Calculated properties

## CoSi2 on CdSe(0001)
r2SCAN with HSE06 band edges results
remark: this method failed a lab check: a barrier's change between two contacts on one III–V crystal; this method failed a lab check: a barrier's change between two nitrides or other such compounds on Si or Ge
n-type Schottky barrier height: 0.35 eV
p-type Schottky barrier height: 1.06 eV

## SrVO3 on AlP(110)
r2SCAN with HSE06 band edges results
remark: this method failed its lab check
n-type Schottky barrier height: 1.65 eV
p-type Schottky barrier height: 0.61 eV

## GdSi2 on AlN(10-10)
r2SCAN with HSE06 band edges results
remark: this method failed its lab check; 4f levels left out
n-type Schottky barrier height: 2.42 eV
p-type Schottky barrier height: 3.19 eV

## YAg on InP(001)
r2SCAN with HSE06 band edges results
remark: this method failed its lab check
n-type Schottky barrier height: -0.13 eV
p-type Schottky barrier height: 1.46 eV

## TaPt3 on ZnO(0001)
r2SCAN with HSE06 band edges results
remark: this method failed its lab check
n-type Schottky barrier height: -0.72 eV
p-type Schottky barrier height: 3.22 eV

## Hf on AlP(110)
r2SCAN with HSE06 band edges results
remark: this method failed a lab check: a barrier's change between two contacts on one III–V crystal; this method failed a lab check: a barrier's change between two nitrides or other such compounds on Si or Ge
n-type Schottky barrier height: 0.41 eV
p-type Schottky barrier height: 1.85 eV

## YPd3 on GaAs(001)
r2SCAN with HSE06 band edges results
remark: this method failed its lab check
n-type Schottky barrier height: 0.73 eV
p-type Schottky barrier height: 0.50 eV

## hexagonal NbN(10-10)/cubic MgAl2O4(100) stack
r2SCAN+rVV10 with HSE06 band edges results
remark: this method failed a lab check: a barrier's change between two metals on one substrate
n-type Schottky barrier height: 3.99 eV

## CaBi2 on diamond(001)
r2SCAN with HSE06 band edges results
remark: this method failed its lab check
n-type Schottky barrier height: 4.25 eV
p-type Schottky barrier height: 1.05 eV

## orthorhombic VB(010)/cubic ScPdSb(110) stack
r2SCAN+rVV10 with HSE06 band edges results
remark: this method failed a lab check: a barrier's change between two metals on one substrate
n-type Schottky barrier height: 0.48 eV
p-type Schottky barrier height: -0.08 eV

## hexagonal AuSn(10-11)/cubic MnO(100) stack
r2SCAN+rVV10 with HSE06 band edges results
remark: this method failed a lab check: a barrier's change between two metals on one substrate
n-type Schottky barrier height: 1.56 eV
p-type Schottky barrier height: 1.45 eV

## Al(001) contact on As-terminated GaAs(001) with Ga replaced by Si at the interface, 1.56×10¹⁴ per cm²
HSE06 results
remark: an idealized interface; the same calculation in r2SCAN failed its lab check on Si and Ge
electron barrier height: 0.13 eV
p-type Schottky barrier height: 1.22 eV

## RhPb2 on c-BN(001)
r2SCAN with HSE06 band edges results
remark: this method failed its lab check
n-type Schottky barrier height: 2.47 eV
p-type Schottky barrier height: 3.32 eV

## YIr2 on CdZnTe2(110)
r2SCAN with HSE06 band edges results
remark: this method failed its lab check
n-type Schottky barrier height: 0.20 eV
p-type Schottky barrier height: 1.28 eV

## Ti5Si3 on Si(001), with segregated Au
r2SCAN with HSE06 band edges results
remark: this method failed its lab check
n-type Schottky barrier height: 0.39 eV
p-type Schottky barrier height: 0.73 eV

## HfPt3 on GaAs(110)
r2SCAN with HSE06 band edges results
remark: this method failed its lab check
n-type Schottky barrier height: 0.52 eV
p-type Schottky barrier height: 0.71 eV